TaMo5 (P-3m1), (11-20)-oriented surface, 6.7 Å film | r2SCAN+SOC (remark: doubtful) | electronic DOS in a window of about ±0.2 eV centered on the Fermi energy: 0.915 states/eV per atom